Compound	Space group	System	Method	Remark	Result	experiment
14H-SiC	-	+2% (0001) biaxial strain	DFT-PBE	-	harmonic average of the effective mass of holes over crystal directions 0.505 m₀; average of the two in-plane principal stresses (tension taken as positive) 10.61 GPa	unstrained SiC (6H, P63mc): hole mass 1 m_e
NbVO5	Cm	+3% biaxial strain in the (001) plane	DFT-PBE	-	harmonic average of the effective mass of holes over crystal directions 2.210 m₀; total energy per atom referenced to zero strain 21.30 meV/atom; average of the two in-plane principal stresses (tension taken as positive) 7.778 GPa	-
CaPbSn2O6	I-42m	-	PBE+D3	doubtful	harmonic average of the effective mass of holes over crystal directions 1.242 m₀	-
ordered Ge0.5Si0.5O2	Pmn2_1	-	PBE+D3	-	harmonic average of the effective mass of holes over crystal directions 1.330 m₀	-
Na2LaYO4	C2/m	uniaxially strained by -3% along [100], zero transverse strain	DFT-r2SCAN	doubtful	harmonic average of the effective mass of holes over crystal directions 1.512 m₀	-
GaSc3O6	R3	+1% biaxial strain in the (0001) plane	rev-vdW-DF2	-	harmonic average of the effective mass of holes over crystal directions 1.265 m₀	-
beta-GaSe	P6_3/mmc	under 0.5 GPa	DFT (LDA)	-	harmonic average of the effective mass of holes over crystal directions 0.187 m₀	GaSe (hexagonal, P63/mmc) at ambient pressure: hole mass 0.2 m_e (along c)
ordered CdSe0.25Te0.75	P3m1	+2% (0001) biaxial strain	r2SCAN+rVV10	-	harmonic average of the effective mass of holes over crystal directions 0.229 m₀	-